Relaxed structures from a DFT study of interstitial Li at the As core of the 90° Shockley partial in GaAs (F-43m)

They can include metastable forms and reference structures, such as a clean host or a free molecule. Learned potentials proposed many of the starting structures, and made any amorphous part.

The defect in the dipole's cell (As288Ga288Li, charge +1), relaxed in r2SCAN:
577
Lattice="19.6274 -19.6999 0.0151 21.968 19.6999 -0.0305 0 0 16.0337" pbc="T T T"
Ga 22.724 -15.999 0.01
As 15.683 -13.53 0.01
As 22.624 -13.542 0.007
Ga 18.006 -12.71 0.011
As 17.971 -10.25 0.008
As 10.984 -10.245 0.021
Ga 20.291 -9.439 0.005
As 20.322 -6.98 0.006
As 27.202 -6.995 -0.001
Ga 22.639 -6.167 0.002
Ga 29.507 -6.212 0.018
Ga 8.597 -6.113 0.017
Ga 15.706 -6.139 0
As 29.569 -3.752 0.013
As 8.504 -3.658 0.017
As 22.748 -3.701 0.001
Ga 3.81 -2.865 0.014
Ga 18.189 -2.871 0
Ga 25.073 -2.929 -0.004
As 18.529 -0.425 0
Ga 1.106 0.415 0.021
Li 25.763 2.054 -0.01
As 35.451 2.828 0.002
As 21.119 2.87 -0.004
Ga 23.419 3.745 -0.006
Ga 37.764 3.713 -0.013
Ga 16.636 3.752 -0.001
As 30.606 6.122 0.031
As 16.707 6.186 0.005
As 23.576 6.183 -0.002
Ga 18.996 6.996 -0.003
Ga 25.91 6.987 0.001
Ga 32.953 6.969 -0.001
As 12.132 9.406 -0.014
As 19.02 9.44 0.002
As 25.947 9.443 -0.002
Ga 14.427 10.201 0.025
Ga 21.315 10.269 -0.007
Ga 28.275 10.267 0.01
As 21.279 12.722 -0.01
As 28.247 12.729 -0.006
Ga 16.687 13.462 -0.01
Ga 23.582 13.546 -0.013
As 23.473 16 -0.023
Ga 18.85 16.799 -0.021
As 3.446 -0.416 0.077
Ga 7.908 0.396 0.057
Ga 30.65 3.647 0.09
As 14.404 12.641 0.068
Ga 31.878 -3.02 0.214
Ga 13.887 0.616 0.268
As 32.436 -0.63 0.724
Ga 11.642 0.607 1.302
As 34.729 -0.617 1.742
Ga 12.182 -6.047 1.943
As 12.242 -3.566 1.851
As 10.969 2.928 1.894
Ga 8.703 7.005 1.944
As 16.984 -16.815 2.011
Ga 19.29 -15.985 2.015
As 19.172 -13.534 2.012
As 26.046 -13.51 1.988
Ga 14.48 -12.739 2.016
Ga 21.479 -12.718 2.009
As 14.47 -10.258 2.009
As 21.44 -10.263 2.007
As 28.306 -10.263 1.988
Ga 30.615 -9.515 2.001
Ga 9.823 -9.381 2.03
Ga 16.806 -9.433 2.014
Ga 23.742 -9.441 2.007
As 30.607 -7.086 2.008
As 16.841 -6.965 2.019
As 23.769 -6.986 2.006
As 9.831 -6.893 2.016
Ga 19.177 -6.157 2.012
Ga 26.074 -6.188 2.002
As 5.025 -3.668 2.026
As 19.302 -3.695 2.017
As 26.172 -3.725 2.007
Ga 35.109 -3.037 2.008
Ga 21.636 -2.869 2.008
Ga 28.478 -2.948 2.014
Ga 14.684 -2.809 1.979
As 28.81 -0.488 1.961
As 21.958 -0.416 1.985
Ga 17.497 0.411 2.032
Ga 24.305 0.399 1.96
Ga 39.274 0.432 1.971
As 4.238 2.87 1.998
As 17.709 2.868 2.004
As 24.605 2.894 2.027
Ga 34.173 3.583 2.008
Ga 6.492 3.749 1.96
Ga 20.004 3.707 2.006
Ga 27.033 3.704 2.038
Ga 13.21 3.817 1.968
As 34.107 6.08 1.995
As 13.268 6.236 2.001
As 20.121 6.159 2.003
As 27.092 6.159 2.001
Ga 15.57 6.983 2.01
Ga 22.422 6.999 2.006
Ga 29.447 6.958 2.047
As 15.579 9.418 2.025
As 29.466 9.44 2.015
As 22.469 9.452 2.001
Ga 17.867 10.241 2.008
Ga 24.784 10.277 2.002
As 17.83 12.688 2.006
As 24.761 12.735 1.995
Ga 20.114 13.525 1.996
Ga 27.079 13.573 2.001
As 20.004 15.977 1.983
Ga 22.284 16.817 1.98
As 21.958 19.273 1.985
Ga 32.891 -6.308 2.114
Ga 7.346 -2.791 2.063
As 15.21 -0.399 2.06
Ga 4.647 0.422 2.064
As 31.721 2.771 2.148
As 32.857 -3.875 2.239
As 7.031 -0.339 2.202
Ga 31.054 0.392 2.461
As 11.755 -0.361 3.632
Ga 11.193 -2.75 3.912
As 38.077 -0.429 3.913
Ga 27.65 0.406 3.903
Ga 35.697 0.417 3.88
Ga 9.857 3.797 3.923
As 9.845 6.229 3.941
As 20.44 -16.825 4.017
Ga 22.733 -15.997 4.021
As 15.68 -13.541 4.015
As 22.619 -13.547 4.014
Ga 18.005 -12.718 4.014
Ga 24.911 -12.727 4.007
As 10.985 -10.256 4.027
As 17.974 -10.26 4.013
As 24.866 -10.28 4.008
Ga 27.16 -9.486 3.998
Ga 13.31 -9.383 4.005
Ga 20.293 -9.444 4.011
As 27.159 -7.05 4.007
As 20.328 -6.986 4.01
As 13.326 -6.896 3.983
Ga 29.468 -6.343 4.012
Ga 22.64 -6.162 4.008
Ga 15.683 -6.109 4.021
Ga 8.676 -5.997 4.027
As 29.463 -3.925 4.005
As 36.237 -3.769 4.032
As 22.759 -3.703 4.005
As 15.778 -3.643 4.03
As 8.701 -3.491 4.03
Ga 3.785 -2.877 4.018
Ga 18.158 -2.851 4.019
Ga 25.071 -2.886 4.004
As 3.443 -0.423 4.017
As 25.355 -0.429 3.983
Ga 1.127 0.421 3.994
Ga 14.053 0.395 4.047
Ga 20.865 0.416 4.031
As 28.161 2.826 4.038
As 14.282 2.868 3.956
As 21.137 2.871 4.005
As 35.421 2.859 3.998
As 7.574 2.995 3.989
Ga 16.573 3.684 4.003
Ga 37.761 3.702 3.978
As 16.677 6.138 4.012
As 23.593 6.18 4.002
Ga 12.134 7.013 4.002
Ga 18.973 6.965 4.008
Ga 25.927 6.999 4.009
Ga 32.95 6.953 4.009
As 12.128 9.44 4.009
As 19.008 9.415 4.007
As 25.97 9.464 4.001
Ga 14.436 10.191 4.037
Ga 21.303 10.255 4.006
Ga 28.303 10.308 4.012
As 21.27 12.709 4
As 28.307 12.79 3.999
Ga 16.687 13.48 4.019
Ga 23.571 13.535 3.996
As 23.455 15.987 3.986
Ga 18.852 16.818 3.98
As 18.52 -0.407 4.075
Ga 30.586 3.622 4.139
Ga 23.444 3.732 4.055
As 30.602 6.105 4.076
As 14.422 12.621 4.078
Ga 31.673 -3.049 4.242
Ga 8.069 0.606 4.288
As 31.161 -0.643 4.775
Ga 10.308 0.597 5.326
As 28.855 -0.624 5.76
As 34.78 -0.48 5.926
Ga 39.252 0.42 5.928
As 10.939 2.92 5.905
As 16.962 -16.824 6.016
Ga 19.275 -15.997 6.02
As 19.163 -13.542 6.021
As 26.044 -13.507 6.025
Ga 14.515 -12.698 6.019
Ga 21.472 -12.726 6.02
As 21.432 -10.27 6.018
As 28.308 -10.264 6.002
As 14.488 -10.232 6.006
Ga 30.609 -9.489 6.03
Ga 9.821 -9.387 6.03
Ga 16.82 -9.423 6.015
Ga 23.734 -9.45 6.01
As 30.604 -7.058 6.039
As 16.856 -6.964 6.01
As 23.756 -6.998 6.013
As 9.83 -6.898 6.029
Ga 19.188 -6.155 6.013
Ga 26.059 -6.21 6.012
Ga 12.178 -6.049 6.007
As 26.129 -3.761 6.013
As 5 -3.698 6.014
As 19.316 -3.699 6.009
As 12.229 -3.563 6.005
Ga 28.427 -3.03 5.987
Ga 21.649 -2.869 6.011
Ga 35.08 -2.945 6.018
Ga 7.307 -2.81 6.014
As 21.987 -0.421 6.02
Ga 24.3 0.434 6.003
As 4.234 2.875 6.013
As 17.689 2.864 6.012
As 24.625 2.879 6.017
Ga 13.228 3.71 5.969
Ga 20 3.692 6.01
Ga 26.978 3.709 6.008
Ga 34.242 3.696 6.038
Ga 6.499 3.752 6.018
As 20.118 6.149 6.009
As 13.255 6.16 5.99
As 27.08 6.166 6.016
As 34.159 6.157 6.012
Ga 8.708 6.996 5.962
Ga 15.55 6.957 6.017
Ga 22.425 6.985 6.01
As 15.572 9.399 6.038
As 22.467 9.44 6.007
As 29.459 9.456 6.023
Ga 17.864 10.221 6.011
Ga 24.782 10.263 6.006
As 17.838 12.667 6.01
As 24.751 12.719 5.999
Ga 20.114 13.531 6.002
Ga 27.067 13.55 5.997
As 20.005 15.988 5.989
Ga 22.288 16.826 5.989
As 21.975 19.285 5.964
Ga 32.899 -6.295 6.092
Ga 14.64 -2.781 6.056
As 6.75 -0.402 6.094
Ga 4.47 0.413 6.054
Ga 17.321 0.419 6.073
Ga 29.425 6.982 6.051
As 32.869 -3.86 6.172
As 14.93 -0.331 6.197
As 31.914 2.827 6.155
Ga 32.558 0.445 6.462
As 10.199 -0.388 7.636
Ga 10.815 -2.774 7.912
As 25.509 -0.424 7.939
Ga 27.9 0.419 7.895
Ga 35.933 0.392 7.883
Ga 9.872 3.767 7.925
As 20.432 -16.826 8.026
Ga 22.724 -15.999 8.026
As 15.683 -13.529 8.027
As 22.624 -13.542 8.024
Ga 18.006 -12.709 8.028
Ga 24.907 -12.684 8.016
As 10.984 -10.247 8.038
As 17.972 -10.25 8.024
As 24.879 -10.24 8.016
Ga 13.319 -9.412 8.014
Ga 20.292 -9.437 8.022
Ga 27.183 -9.444 8.005
As 20.325 -6.977 8.023
As 27.202 -6.994 8.016
As 13.357 -6.94 7.99
Ga 22.641 -6.158 8.019
Ga 29.505 -6.206 8.035
Ga 8.597 -6.112 8.034
Ga 15.706 -6.139 8.017
As 36.228 -3.795 8.004
As 8.504 -3.658 8.033
As 15.832 -3.683 8.011
As 22.764 -3.696 8.017
As 29.564 -3.746 8.028
Ga 3.81 -2.864 8.03
Ga 18.189 -2.87 8.017
Ga 25.081 -2.868 8.01
As 18.533 -0.425 8.017
As 38.227 -0.436 7.965
Ga 1.105 0.415 8.038
Ga 20.849 0.422 8
As 35.449 2.828 8.02
As 7.629 2.876 7.998
As 21.138 2.871 8.012
As 28.189 2.858 7.982
As 14.356 2.998 8.006
Ga 23.463 3.714 8.01
Ga 37.762 3.713 8.004
Ga 16.634 3.752 8.016
As 30.606 6.111 8.047
As 9.84 6.201 7.961
As 16.707 6.186 8.022
As 23.581 6.166 8.014
Ga 12.136 6.975 7.992
Ga 18.997 6.995 8.014
Ga 25.909 6.985 8.018
Ga 32.945 6.966 8.016
As 12.132 9.406 8.003
As 19.021 9.44 8.019
As 25.947 9.442 8.015
Ga 14.427 10.201 8.042
Ga 21.315 10.27 8.01
Ga 28.274 10.267 8.027
As 21.279 12.723 8.007
As 28.247 12.729 8.011
Ga 16.687 13.463 8.007
Ga 23.582 13.547 8.004
As 23.473 16 7.994
Ga 18.849 16.799 7.996
As 3.446 -0.415 8.094
Ga 7.908 0.396 8.074
Ga 30.592 3.627 8.102
As 14.404 12.641 8.084
Ga 31.874 -3.019 8.23
Ga 13.887 0.616 8.286
As 32.434 -0.629 8.739
Ga 11.642 0.607 9.319
As 34.725 -0.616 9.758
As 12.242 -3.566 9.868
Ga 24.32 0.423 9.943
As 10.968 2.928 9.911
As 16.984 -16.815 10.028
Ga 19.29 -15.985 10.032
As 19.172 -13.533 10.028
As 26.046 -13.509 10.004
Ga 14.478 -12.74 10.032
Ga 21.479 -12.717 10.026
As 14.469 -10.259 10.025
As 21.441 -10.262 10.023
As 28.306 -10.262 10.005
Ga 30.614 -9.515 10.017
Ga 9.821 -9.382 10.046
Ga 16.805 -9.432 10.031
Ga 23.742 -9.439 10.023
As 30.606 -7.086 10.023
As 16.842 -6.964 10.035
As 23.77 -6.985 10.021
As 9.831 -6.893 10.033
Ga 19.178 -6.155 10.028
Ga 26.073 -6.181 10.017
Ga 12.181 -6.047 9.959
As 5.025 -3.668 10.043
As 19.305 -3.694 10.033
As 26.168 -3.721 10.013
Ga 35.108 -3.036 10.024
Ga 21.64 -2.863 10.016
Ga 28.471 -2.936 10.028
Ga 14.684 -2.809 9.995
As 28.797 -0.476 9.961
As 21.971 -0.413 9.998
Ga 17.498 0.411 10.046
Ga 39.273 0.432 9.987
As 4.238 2.87 10.015
As 17.711 2.868 10.019
As 24.641 2.87 9.995
Ga 34.164 3.58 10.023
Ga 6.492 3.75 9.976
Ga 20.007 3.703 10.014
Ga 27.011 3.681 10.005
Ga 13.209 3.817 9.984
As 27.091 6.146 10.013
As 34.106 6.079 10.01
As 13.268 6.236 10.017
As 20.124 6.157 10.018
Ga 8.703 7.005 9.961
Ga 15.57 6.983 10.026
Ga 22.427 6.997 10.013
As 15.579 9.419 10.042
As 29.465 9.438 10.03
As 22.47 9.451 10.016
Ga 17.867 10.241 10.024
Ga 24.784 10.278 10.016
As 17.83 12.688 10.023
As 24.76 12.736 10.012
Ga 20.114 13.525 10.012
Ga 27.079 13.573 10.017
As 20.004 15.978 10
Ga 22.284 16.817 9.997
As 21.957 19.273 10.002
Ga 32.891 -6.308 10.13
Ga 7.346 -2.791 10.08
As 15.21 -0.399 10.076
Ga 4.648 0.422 10.081
Ga 29.441 6.954 10.055
As 7.031 -0.339 10.219
As 31.714 2.774 10.152
As 32.857 -3.876 10.252
Ga 31.041 0.399 10.464
As 11.755 -0.361 11.649
Ga 11.193 -2.75 11.929
As 38.076 -0.429 11.93
Ga 27.648 0.41 11.907
Ga 35.696 0.416 11.895
Ga 9.857 3.797 11.94
As 20.441 -16.825 12.034
Ga 22.733 -15.997 12.037
As 15.68 -13.541 12.031
As 22.62 -13.547 12.03
Ga 18.004 -12.718 12.031
Ga 24.911 -12.727 12.024
As 10.985 -10.256 12.042
As 17.973 -10.26 12.029
As 24.866 -10.28 12.024
Ga 27.161 -9.485 12.014
Ga 13.31 -9.383 12.021
Ga 20.293 -9.444 12.027
As 20.328 -6.986 12.026
As 27.159 -7.049 12.02
As 13.326 -6.896 11.999
Ga 29.469 -6.343 12.026
Ga 22.64 -6.161 12.022
Ga 15.683 -6.109 12.037
Ga 8.676 -5.997 12.043
As 29.465 -3.925 12.013
As 36.237 -3.769 12.048
As 22.759 -3.703 12.017
As 15.778 -3.643 12.046
As 8.701 -3.491 12.047
Ga 3.784 -2.877 12.035
Ga 18.158 -2.851 12.032
Ga 25.071 -2.884 12.009
As 3.443 -0.423 12.034
As 25.354 -0.427 11.98
Ga 1.127 0.421 12.011
Ga 20.867 0.416 12.032
As 28.16 2.829 12.026
As 14.282 2.868 11.972
As 21.139 2.871 12.018
As 35.42 2.859 12.011
As 7.574 2.995 12.005
Ga 16.574 3.684 12.016
Ga 23.446 3.73 11.954
Ga 37.76 3.702 11.994
As 16.677 6.138 12.028
As 9.845 6.229 11.957
As 23.593 6.179 12.015
Ga 12.134 7.013 12.019
Ga 18.973 6.965 12.019
Ga 25.927 6.999 12.009
Ga 32.95 6.953 12.023
As 12.128 9.44 12.025
As 19.008 9.415 12.023
As 25.97 9.465 12.016
Ga 21.303 10.255 12.02
Ga 28.303 10.308 12.025
As 21.27 12.708 12.016
As 28.307 12.789 12.016
Ga 16.687 13.481 12.035
Ga 23.571 13.534 12.012
As 23.455 15.987 12.003
Ga 18.851 16.818 11.996
As 18.522 -0.407 12.091
Ga 14.053 0.395 12.063
Ga 30.583 3.623 12.144
As 30.602 6.105 12.087
Ga 14.436 10.191 12.054
As 14.422 12.621 12.094
Ga 31.676 -3.052 12.255
Ga 8.069 0.606 12.305
As 31.172 -0.643 12.779
Ga 10.308 0.597 13.343
As 28.865 -0.643 13.749
As 34.782 -0.48 13.944
Ga 39.252 0.42 13.944
As 10.939 2.92 13.922
As 16.962 -16.824 14.032
Ga 19.276 -15.997 14.036
As 19.163 -13.542 14.038
As 26.044 -13.508 14.041
Ga 14.516 -12.698 14.035
Ga 21.472 -12.727 14.036
As 21.432 -10.27 14.034
As 28.308 -10.264 14.018
As 14.488 -10.232 14.022
Ga 23.734 -9.451 14.026
Ga 30.609 -9.49 14.046
Ga 9.823 -9.386 14.046
Ga 16.82 -9.424 14.031
As 16.855 -6.964 14.026
As 23.755 -6.999 14.029
As 9.83 -6.897 14.045
Ga 19.188 -6.156 14.029
Ga 26.059 -6.216 14.027
Ga 12.178 -6.049 14.024
As 26.131 -3.763 14.02
As 5 -3.698 14.031
As 19.313 -3.699 14.024
As 12.23 -3.563 14.022
Ga 28.434 -3.048 14.003
Ga 21.646 -2.873 14.02
Ga 35.082 -2.946 14.035
Ga 7.307 -2.81 14.03
As 21.978 -0.422 14.034
Ga 24.292 0.414 13.993
As 4.234 2.875 14.03
As 17.689 2.865 14.027
As 24.59 2.906 13.988
Ga 13.228 3.71 13.986
Ga 19.998 3.696 14.017
Ga 26.998 3.734 13.978
Ga 6.499 3.752 14.035
As 13.255 6.16 14.007
As 20.116 6.151 14.025
As 27.081 6.18 14.028
As 34.16 6.157 14.027
Ga 8.708 6.996 13.979
Ga 15.55 6.957 14.033
Ga 22.421 6.987 14.017
As 22.466 9.44 14.022
As 29.46 9.458 14.039
Ga 17.864 10.221 14.027
Ga 24.782 10.262 14.02
As 17.838 12.667 14.026
As 24.751 12.718 14.015
Ga 20.115 13.53 14.018
Ga 27.067 13.549 14.013
As 20.005 15.987 14.005
Ga 22.288 16.826 14.006
As 21.975 19.285 13.981
As 30.604 -7.059 14.054
Ga 32.899 -6.296 14.109
Ga 14.641 -2.781 14.072
As 6.75 -0.402 14.111
Ga 4.47 0.412 14.071
Ga 17.321 0.419 14.086
Ga 34.247 3.696 14.053
Ga 29.431 6.986 14.06
As 15.572 9.399 14.054
As 32.87 -3.861 14.188
As 14.931 -0.331 14.213
As 31.916 2.823 14.162
Ga 32.56 0.44 14.48
As 10.198 -0.388 15.653
Ga 10.815 -2.774 15.929
Ga 28.002 0.364 15.892
Ga 35.936 0.391 15.9
Ga 9.872 3.767 15.941
As 20.432 -16.826 16.043
Ga 24.907 -12.685 16.033
As 24.879 -10.24 16.033
Ga 13.32 -9.411 16.031
Ga 27.183 -9.446 16.022
As 13.357 -6.94 16.007
As 36.229 -3.796 16.021
As 15.831 -3.683 16.028
As 25.53 -0.462 15.951
As 38.229 -0.437 15.982
Ga 20.845 0.418 16.016
As 7.629 2.876 16.015
As 28.212 2.857 15.995
As 14.357 2.998 16.023
As 9.84 6.201 15.978
Ga 12.137 6.975 16.009
